crystal & case & theory & remark & stable charge with the Fermi level at the VBM of GaN [e] & stable charge with the Fermi level at the CBM of GaN [e] \\
\hline
an N dangling bond (backed by three Ga) with Se in place of the N near the interface of Al2SiO5 on GaN(0001) & 1.2 Å into the GaN from interface 2, the N face, (000-1), of GaN against Al2SiO5 & HSE & one site in one model; shallow levels aren't counted; includes a wider rearrangement of the stack; the carrier is trapped on other atoms nearby & 1 & 0.00 \\
near-interface V_N–H defect in the SiO2/GaN(1-100) stack & z = 0.5 Å into GaN, with z = 0 at interface 1 & HSE & one site in one model; shallow levels aren't counted; the passivant doesn't stay bonded at the defect; includes a wider rearrangement of the stack; its depth differs with its charge & 4 & 0.00 \\
an O vacancy with added 2 H near the interface of Al2O3 on GaN(0001) & 0.8 Å into the amorphous Al2O3 from interface 1, the Ga face, (0001), of GaN against Al2O3 & TASK & one site in one model; shallow levels aren't counted & 2 & 0.00 \\
an N vacancy near the interface of Si3N4 on the polar faces of GaN & 3.9 Å into the GaN from interface 1, the Ga face, (0001), of GaN against Si3N4 & TASK & one site in one model; shallow levels aren't counted & 1 & -1 \\